DFT results

HSE06 gives a Li_i center in zinc-blende InP (space group F-43m) (charge state +1) a d_Li–P (4 nearest P) of 2.55 Å, a Li–P bond-stretching force constant (4 nearest P neighbours) of 1.1 eV/Å², a d_Li–In (6 nearest In) of 3.04 Å and a Li–In bond-stretching force constant (6 nearest In neighbours) of 1.0 eV/Å².